DFT results

We ran HSE06+D3(BJ) on Ti2Hf2SSe7 in #156 and found that its density of states N(E) averaged over approximately EF ± 0.4 eV is 0.060 states/eV per atom.
We ran DFT-PBEsol on Hf substituting for Zr (14-fold site) in Zr6TiBi2 in P-62m (16.7% Hf) and found that its density of states N(E) averaged over approximately EF ± 0.4 eV is 0.789 states/eV per atom.
We ran hybrid DFT (HSE06) on TaPtGe (tantalum platinum germanide) in #62 and found that its density of states N(E) averaged over approximately EF ± 0.4 eV is 0.392 states/eV per atom.
When a neutral barium vacancy (V_Ba) in BaPdP (barium palladium phosphide) in #198 (cell size N_atoms = 24) is calculated with hybrid DFT (HSE06), the density of states N(E) averaged over approximately EF ± 0.4 eV is 0.361 states/eV per atom.
When an yttrium substitutional on scandium (Y_Sc) in Sc2IrCo intermetallic in #123 (substituted fraction x = 1/16) is calculated with DFT (r2SCAN), the density of states N(E) averaged over approximately EF ± 0.4 eV is 0.390 states/eV per atom, the spin polarization ratio near the Fermi energy is 1.00 %, the net magnetic moment of the simulation cell (spin only) is 3.134 μ_B and the max. atomic spin moment ms is 1.263 μ_B.
When V3Mo4 in R-3 is calculated with DFT (LDA), the density of states N(E) averaged over approximately EF ± 0.4 eV is 0.745 states/eV per atom.
We ran PBEsol+SOC on CuIn intermetallic in #123 and found that its density of states N(E) averaged over approximately EF ± 0.4 eV is 0.341 states/eV per atom.
When Ba2SrSn2Sb4 (barium strontium tin antimonide) in #12 is calculated with SG4, the density of states N(E) averaged over approximately EF ± 0.4 eV is 0.308 states/eV per atom.